Calculated properties

[harmonic transition-state theory on r2SCAN+rVV10//rev-vdW-DF2] the reaction CuCl* → Cu* + Cl* on Al-terminated θ-CuAl2(001) precovered with 4.1 CH3 per nm², 1.46 nm² cell (remark: the same calculation in rev-vdW-DF2 missed its lab check on clean surfaces' barriers; the surface itself rearranges; no saddle, as the path falls straight to the products): log₁₀ of the reaction probability per gas-surface collision at 300 °C, without blocking by the layer = 0.0